{"formula": "gallium sesquiselenide (Ga2Se3)", "sg": "C2/m", "case": "nanosheet, 1 layer thick", "xc": "rVV10", "electron affinity (EA) [eV]": 4.38}
{"formula": "GaCdAgTe2Se", "sg": "Cc", "xc": "r²SCAN", "calculated bandgap energy [eV]": 0.51}
{"formula": "RbCsTe3", "sg": "Cmc2_1", "xc": "r²SCAN+SOC", "CBM effective mass [m_e]": 0.45}
{"formula": "Rh2In2Sn", "case": "(10-10) film, about 8 Å thick (on the ordered crystal's own axes), with Pb for the outermost In", "xc": "HSE06", "electronic density of states near the Fermi level (within about 0.2 eV) [states/eV per atom]": 0.375}
{"formula": "AlAuCa", "sg": "P31m", "xc": "LDA", "electronic density of states near the Fermi level (within about 0.4 eV) [states/eV per atom]": 0.543}
{"formula": "NiFe3Mn4Ge4", "sg": "Imm2", "xc": "HSE06", "remark": "doubtful: it includes the strain energy of another functional's geometry", "ΔH_f [eV per atom]": 0.12}
{"formula": "CaNi2F6", "sg": "C2/m", "xc": "CHGNet 0.3.0+D3(BJ) (machine-learned potential)", "atomic volume [Å3/atom]": 12.8}
{"formula": "A15 PtTi3", "case": "cadmium atom occupying a titanium lattice site, 8.33% Cd-doped", "xc": "TASK", "electronic density of states near the Fermi level (within about 0.4 eV) [states/eV per atom]": 0.975}